nitrided SiO2 on the polar faces of 4H-SiC, O atom (bonded to 2 Si at 1.63 to 1.64 Å with an angle of 155°; 2.6 Å from the defect's centre; 5.4 Å into the amorphous SiO2 from the interface at the Si face (0001) of 4H-SiC) at an O vacancy (charge 0; 4.6 Å into the amorphous SiO2 from the interface at the Si face (0001) of 4H-SiC) in a stack | HSE06 (remark: one small model of the interface) | oxygen partial atomic charge (IAO scheme, ground state): -0.91 e
anation of [Co(H2O)6]³⁺ by H2PO4⁻ in aqueous medium to yield [Co(H2PO4)(H2O)5]²⁺ and H2O, ligand, in any protonation state: phosphate | r2SCAN-D4/SMD//B3LYP-D4 with 12 explicit outer waters (remark: the same calculation in ωB97M-V/SMD missed its lab check; the method's mean absolute error on like measurements is 1.9 log units; a structure keeps a stray imaginary mode) | log K for binding at 25 °C: 2.7
monoclinic hafnia [P21/c, #14], Mo_Hf center | DD-RSH-CAM | minimum Mo–O interatomic distance in charge state -1: 2.01 angstrom | off-center displacement of Mo (charge state -1): 0.22 angstrom | minimum Mo–O interatomic distance in charge state -4: 2.09 angstrom | off-center displacement of Mo (charge state -4): 0.65 angstrom
amorphous In-Ga-Zn oxide (In:Ga:Zn = 3:1:2), O atom (bonded to 2 In and 1 Zn at 2.01 to 2.12 Å), defect-free, quenched sample 5 | HSE06 on r2SCAN geometries (remark: such values missed their lab check; a learned potential made the glass) | C_Q (e²qQ/h) of ¹⁷O: 5.79 MHz
reaction Co(Me-amd)* → Co(CH3NC(CH3)NCH2)* + H* on Co(0001), Me-amd: N,N'-dimethylacetamidinate | RPBE//rev-vdW-DF2 (remark: this method puts whole depositions too far uphill) | ΔE of reaction with adsorbates at infinite separation: -0.41 eV
gaseous CFI, name: fluoroiodomethylene | PBE0-D3(BJ)//ωB97X-D3(BJ) (remark: not checked against measurements) | vertical EA: 1.27 eV | adiabatic electron affinity: 1.69 eV | VDE of the anion: 2.20 eV
He + Si system (two neutral atoms in free space), lowest-energy state found, with respect to the isolated atoms | scalar-relativistic Hartree-Fock (remark: not checked against measurements) | interaction energy at a separation of 0.6 Å: 67.21 eV | interaction energy at a separation of 0.7 Å: 39.95 eV | interaction energy at a separation of 0.8 Å: 23.96 eV | interaction energy at a separation of 0.9 Å: 14.56 eV | interaction energy at a separation of 1 Å: 9.016 eV | interaction energy at a separation of 1.1 Å: 5.733 eV
the reaction CCHCHCC* → CHCHCC* + C* on Al/Ir-terminated IrAl(110) | r2SCAN+rVV10//rev-vdW-DF2 (remark: not checked against measurements) | ΔE of reaction with adsorbates at infinite separation: 0.74 eV
AlHMe2 adsorbed on amorphous Al2O3 with 7.2 OH per nm², non-dissociative adsorption, θ = 0.90 nm⁻² | ωB97M-V//r2SCAN+rVV10 (remark: not checked against measurements; one small patch, and a learned potential made the glass; counts from the monomer, though the vapour can be largely dimers; the surface is metastable, as it has a lower form; a bond of the surface opens) | adsorption energy (negative if bound): -2.15 eV
4H-silicon carbide, S_Si center, Si(k) site, total magnetization 0 μ_B (q = +2) and 1 μ_B (q = +1) | HSE06 (remark: the same atoms are lower as another defect; the carrier changes its orbital on the way; from an extrapolated curve; such barriers missed their lab check, and real ones can be far lower) | classical electron-capture energy barrier from the crossing of the configuration-coordinate curves, initial charge +2: 0.00 eV | electron capture barrier from Marcus theory (initial charge state +2): 0.00 eV | nonradiative hole capture barrier in the Marcus approximation, charge state +1 before capture: 0.18 eV
tBuOH adsorbed on Ir(111), with a quarter layer of O in fcc hollows (2×2), non-dissociative adsorption, θ = 0.98 nm⁻² | vdW-DF2 (remark: not checked against measurements) | adsorption energy (negative if bound): -0.76 eV
P + Sc system (two neutral atoms in free space), lowest-energy state found, with respect to the isolated atoms | scalar-relativistic MP2 (remark: not checked against measurements; less sure, as one determinant describes the pair poorly) | interaction energy at a separation of 0.3 Å: 2745.2 eV | interaction energy at a separation of 1.3 Å: 19.50 eV